DFT results

Task: estimate the r2SCAN with HSE06 band edges result for a Cl-for-O substitution in ZnCaO2 (Pna21) (Wyckoff site 4a, x = 0.1, y = 0.14, z = 0.45).
Answer: (1+/0) thermodynamic transition level above the valence band edge 3.77 eV and (1+/0) thermodynamic transition level below the conduction band edge 0.07 eV